A 2D sheet of Sb$_{2}$S$_{2}$Te (space group #160) (1L) was studied in HSE06+D3(BJ) (remark: doubtful), where its ionization energy equals 5.30 eV.
Within r2SCAN+D4, a Rb$_{2}$HOBr(100) slab (space group #11) (film thickness 13.1 Å) is found to have an ionization energy of 4.42 eV.
Within PBEsol, an ordered In$_{0.2}$Ga$_{0.8}$P$_{0.8}$As$_{0.2}$(11$\bar{2}$0) slab (space group #160) (film thickness 5.9 Å) is found to have an ionization energy of 5.29 eV.
the (100) KAuCl₂ surface (space group C2/m, monoclinic) (slab thickness = 16.3 Å) was studied in HSE06, where its ionization energy equals 7.31 eV.
a Cs$_{2}$GeCl$_{4}$Br$_{2}$(101) slab (space group #139) (film thickness 11.9 Å) was studied in SCAN, where its ionization energy equals 6.48 eV.
Within r2SCAN, a ZnBaSe$_{2}$(101) slab (space group #84) (film thickness 4.3 Å) is found to have an ionization energy of 5.29 eV.
an ordered Hg$_{0.75}$Zn$_{0.25}$Se$_{0.5}$Te$_{0.5}$(11$\bar{2}$0) slab (space group #160) (film thickness 6.6 Å) was studied in HISS, where its ionization energy equals 5.87 eV.
Within r2SCAN+D3(BJ), a slab cut parallel to the (010) plane of Al$_{2}$BAs$_{3}$ (approximately 11 Å thick, indexed in the ordered unit cell, with P on the outermost As sites) is found to have an ionization energy of 4.90 eV.
a SnSrLi$_{2}$Se$_{4}$(100) slab (space group #121) (film thickness 3.5 Å) was studied in r2SCAN, where its ionization energy equals 6.14 eV.
Within r2SCAN+rVV10, a SrGeOSe$_{2}$(100) slab (space group #19) (film thickness 4.6 Å) is found to have an ionization energy of 5.72 eV.
A Sn$_{Ti}^{0}$ center in a sheet of TiSnO$_{3}$ (periodic cell with 30 atoms) was studied in HSE06, where its ionization energy equals 6.14 eV.
Within rev-vdW-DF2, a 2D sheet of manganese(II) bromide (space group #186) (2 monolayers) is found to have an ionization energy of 6.06 eV.
Within BEEF-vdW, a cerium disulfide(100) slab (space group #129) (film thickness 16.0 Å) is found to have an ionization energy of 6.62 eV.
an ordered In$_{0.5}$Ga$_{0.5}$As$_{0.5}$Sb$_{0.5}$(110) slab (space group #17) (film thickness 4.3 Å) was studied in r2SCAN, where its ionization energy equals 5.23 eV.
The (100) surface of LaVO4 (space group P4/nbm) (5.7 Å film) was studied in PBEsol, where its ionization energy equals 7.06 eV.
a β-cristobalite-type germanium dioxide(110) slab (space group #122) (film thickness 7.2 Å) was studied in r2SCAN, where its ionization energy equals 8.43 eV.
a SnIn$_{2}$Br$_{2}$I$_{2}$(110) slab (space group #12) (film thickness 12.4 Å) was studied in PBEsol, where its ionization energy equals 5.38 eV.
a CdBaO$_{2}$(001) slab (space group #62) (film thickness 6.0 Å) was studied in HSE06, where its ionization energy equals 5.86 eV.
a HgLiFrSe$_{2}$(100) slab (space group #119) (film thickness 4.4 Å) was studied in TASK, where its ionization energy equals 4.86 eV.
a Cu$_{2}$ThP$_{2}$(11$\bar{2}$0) slab (space group #164) (film thickness 7.9 Å) was studied in TASK, where its ionization energy equals 3.35 eV.
The (11-20) surface of RbLuO2 (space group P63/mmc) (6.8 Å film) was studied in HSE06, where its ionization energy equals 3.78 eV.
Within rVV10, a sheet of AgInP2Se6 (space group P-31c) (4 layers) is found to have an ionization energy of 5.54 eV.
a GaRaAs(11$\bar{2}$0) slab (space group #156) (film thickness 6.5 Å) was studied in r2SCAN, where its ionization energy equals 2.90 eV.
Within HSE06, a GeSiN$_{2}$O(010) slab (space group #9) (film thickness 5.6 Å) is found to have an ionization energy of 7.18 eV.
Within LDA, a 2D sheet of BiSc$_{2}$SbTe$_{6}$ (remark: doubtful) is found to have an ionization energy of 5.99 eV.
Within optB86b-vdW, a sheet of Bi2Sb2Se3Te3 is found to have an ionization energy of 5.52 eV.
an IrYCa(110) slab (space group #216) (film thickness 16.6 Å) was studied in N12-SX, where its ionization energy equals 2.77 eV.
Within HSE06, an ordered Cd$_{0.8}$Hg$_{0.2}$S$_{0.6}$Se$_{0.4}$(100) slab (space group #44) (film thickness 8.4 Å) is found to have an ionization energy of 6.38 eV.
A sheet of HfS2 was studied in WC, where its ionization energy equals 6.42 eV.
Within mTASK, the (010) surface of Cd3Se2Te (space group Cc) (11.4 Å film) is found to have an ionization energy of 5.70 eV.
The (100) facet of ferruccite (sodium tetrafluoroborate) (film thickness 3.4 Å) was studied in LDA, where its ionization energy equals 9.51 eV.
Within LDA, a Li$_{2}$TeF$_{6}$(10$\bar{1}$1) slab (space group #162) (film thickness 9.6 Å) is found to have an ionization energy of 7.51 eV.